Relaxed structures from a DFT study of a free-standing (100) film of 8 cation layers cut from anatase (I41/amd) TiO2; 2×1 cell, with 2 × (O replaced by 2 F) on each face per 72 Å² cell

They can include metastable forms, forms that only their symmetry keeps from distorting, and reference structures, such as a clean host or a free molecule. Many lattices were held, and may come from another functional. Learned potentials proposed many of the starting structures, and made any amorphous part.

A film (8 F, 60 O and 32 Ti atoms), relaxed in r2SCAN+rVV10:
100
Lattice="7.5494 0 0 0 9.5298 0 0 0 31" pbc="T T F"
F 5.716 2.61 6.99
F 7.493 9.306 6.99
Ti 0.055 0.041 8.724
Ti 5.605 2.345 8.725
O 1.918 0.345 8.757
O 5.631 0.42 8.836
O 0.029 1.966 8.836
O 3.741 2.041 8.756
O 1.848 4.23 8.909
F 5.688 4.354 8.881
F 7.519 7.563 8.881
O 3.81 7.687 8.91
Ti 1.888 2.435 9.068
Ti 3.772 9.481 9.068
O 5.628 2.796 10.741
Ti 1.878 4.772 10.676
O 3.782 5.176 10.714
O 1.877 6.741 10.714
Ti 3.78 7.145 10.677
O 0.031 9.121 10.741
O 1.931 2.703 10.829
Ti 5.666 4.747 10.799
O 7.538 5.155 10.761
O 5.67 6.762 10.762
Ti 7.541 7.17 10.799
O 3.73 9.215 10.829
Ti 0.01 0.021 12.61
O 5.659 0.404 12.637
O 0 1.984 12.636
Ti 5.65 2.367 12.609
O 5.651 4.377 12.638
O 0.008 7.541 12.638
O 1.887 0.396 12.725
O 3.773 1.993 12.725
O 1.89 4.343 12.666
O 3.769 7.575 12.667
Ti 1.893 2.397 12.756
Ti 3.767 9.521 12.756
O 5.686 2.791 14.54
Ti 5.671 4.742 14.53
Ti 1.877 4.786 14.545
O 3.778 5.171 14.54
O 7.543 5.164 14.548
O 1.882 6.747 14.54
O 5.666 6.755 14.548
Ti 3.782 7.132 14.545
Ti 7.538 7.176 14.53
O 7.524 9.127 14.54
O 1.859 2.78 14.587
O 3.8 9.138 14.587
O 5.633 4.373 16.412
O 0.026 7.545 16.413
Ti 0.007 0.021 16.455
O 1.891 0.399 16.453
O 5.656 0.406 16.46
O 0.003 1.982 16.46
O 3.768 1.99 16.452
Ti 1.897 2.411 16.47
Ti 5.652 2.367 16.455
O 1.91 4.362 16.459
O 3.749 7.556 16.46
Ti 3.763 9.507 16.47
Ti 5.667 4.756 18.244
Ti 7.542 7.162 18.244
O 5.665 2.81 18.333
O 7.547 5.161 18.275
O 5.661 6.758 18.275
O 7.544 9.108 18.333
O 1.877 2.776 18.361
Ti 1.874 4.786 18.39
O 3.775 5.169 18.363
O 1.884 6.749 18.363
Ti 3.784 7.132 18.391
O 3.783 9.142 18.362
O 1.896 0.39 20.239
O 3.764 1.997 20.238
Ti 1.893 2.405 20.2
O 5.705 4.45 20.171
O 7.504 7.467 20.171
Ti 3.767 9.512 20.201
Ti 0.006 0.007 20.324
O 5.652 0.411 20.286
O 0.008 1.977 20.285
Ti 5.654 2.38 20.323
O 1.854 4.356 20.258
O 3.806 7.561 20.259
Ti 5.663 4.717 21.932
Ti 7.547 7.2 21.932
F 1.915 2.798 22.118
O 5.625 2.922 22.09
O 0.036 8.995 22.09
F 3.745 9.119 22.119
O 7.516 5.111 22.243
O 3.804 5.185 22.164
O 1.857 6.731 22.164
O 5.693 6.806 22.244
Ti 1.831 4.806 22.275
Ti 3.829 7.11 22.276
F 1.941 4.541 24.009
F 3.719 7.375 24.01

A film (8 F, 60 O and 32 Ti atoms), relaxed in r2SCAN+rVV10:
100
Lattice="7.5494 0 0 0 9.5298 0 0 0 31.1" pbc="T T F"
F 1.835 2.587 6.989
F 0.05 9.276 6.988
Ti 7.493 0.015 8.72
Ti 1.939 2.324 8.724
O 5.63 0.326 8.761
O 1.912 0.4 8.838
O 7.517 1.945 8.828
O 3.805 2.021 8.759
O 5.696 4.209 8.891
F 1.854 4.336 8.873
F 0.029 7.549 8.902
O 3.733 7.67 8.921
Ti 5.66 2.411 9.063
Ti 3.774 9.464 9.077
Ti 5.665 4.763 10.647
O 1.914 2.785 10.737
O 0.006 5.145 10.75
O 3.763 5.163 10.698
O 5.667 6.729 10.727
Ti 3.764 7.138 10.691
O 7.514 9.113 10.748
O 5.622 2.694 10.822
Ti 1.881 4.737 10.785
O 1.876 6.749 10.78
Ti 0.003 7.152 10.835
O 3.817 9.206 10.835
Ti 7.541 0.004 12.593
O 1.883 0.396 12.645
O 7.547 1.978 12.634
Ti 1.896 2.361 12.607
O 5.652 4.342 12.641
O 1.895 4.371 12.628
O 5.662 0.391 12.731
O 3.771 1.986 12.713
Ti 5.653 2.364 12.746
O 7.539 7.542 12.66
O 3.774 7.573 12.676
Ti 3.771 9.507 12.779
O 1.868 2.796 14.538
Ti 1.879 4.748 14.512
Ti 5.662 4.798 14.465
O 0.001 5.174 14.521
O 3.767 5.173 14.532
O 5.679 2.787 14.572
O 1.88 6.758 14.566
O 5.662 6.753 14.553
Ti 0.008 7.167 14.606
Ti 3.76 7.152 14.572
O 0.021 9.136 14.552
O 3.746 9.147 14.595
Ti 0.002 0.006 16.403
Ti 5.654 2.376 16.446
O 1.876 4.389 16.402
O 5.665 4.381 16.412
O 1.884 0.417 16.474
O 5.661 0.412 16.456
O 3.775 2.002 16.45
O 7.545 1.995 16.451
Ti 1.89 2.382 16.455
O 3.784 7.57 16.457
O 7.534 7.573 16.458
Ti 3.771 9.509 16.534
Ti 1.891 4.787 18.224
Ti 5.649 4.851 18.205
O 1.892 2.845 18.336
O 5.652 2.813 18.342
O 0 5.2 18.309
O 3.768 5.198 18.281
O 1.881 6.789 18.311
O 5.663 6.784 18.35
Ti 0.017 7.175 18.415
Ti 3.756 7.2 18.426
O 0.002 9.168 18.356
O 3.771 9.157 18.373
Ti 0.015 0.015 20.181
O 5.666 0.442 20.245
O 7.538 2.031 20.238
Ti 5.647 2.371 20.156
O 1.904 4.499 20.173
O 5.633 4.458 20.162
O 1.879 0.449 20.295
O 3.786 2.037 20.301
Ti 1.885 2.422 20.327
O 3.734 7.544 20.253
O 0.04 7.592 20.257
Ti 3.763 9.504 20.388
Ti 1.912 4.766 21.929
Ti 5.606 4.914 21.877
O 5.656 6.79 22.032
O 1.85 2.969 22.09
F 5.716 2.955 22.102
F 7.523 9.143 22.112
O 1.897 6.812 22.207
O 3.792 9.109 22.158
O 3.79 5.091 22.269
O 7.539 5.188 22.258
Ti 0.045 7.144 22.293
Ti 3.767 7.308 22.356
F 7.45 7.419 24.017
F 3.888 7.21 24.112
